First-principles data

- monoclinic Ge2Ni3PdSi2 (space group Pm), (001) plane strained biaxially by -1%: DFT (PBE) longest distance from Ge to its first shell of neighbours 2.748 Å, strain normal to the (001) plane 1.264 %
- monoclinic AsIn8P7 (space group Cm), under biaxial strain of -3% in the (010) plane, other dimensions fixed: DFT (r2SCAN) mean electron mass 0.09 m_e